First-principles data

formula	symmetry	theory	result
Ti3Cr3SnGeSi	P-6	r²SCAN	net magnetization 0.56 μB/atom
KGeSe3	Cc	r²SCAN	E_f -0.72 eV atom⁻¹
CaHf5Pd	Pmma	r²SCAN	density ρ 11.12 g/cm3; signed distance to the hull of all other phases (positive above) 58 meV per atom; atomisation energy per atom 5.60 eV atom⁻¹; N(EF) 0.60 per eV per atom
In3La2N5	Cmc2_1	r²SCAN	density ρ 6.76 g/cm3; signed distance to the hull of all other phases (positive above) 30 meV per atom; atomisation energy per atom 4.54 eV atom⁻¹
Ba3Bi6Cd2Mg4	C2/m	r²SCAN	volume 34.4 Å³ per atom
CuMn2OTi3	Fd-3m	r²SCAN	shear modulus 87 GPa; E-modulus 215 GPa
CuMgPd	Ama2	r²SCAN	volume 14.3 Å³ per atom
AlSe2Tl	C2/c	HSE	calculated min. direct gap 2.19 eV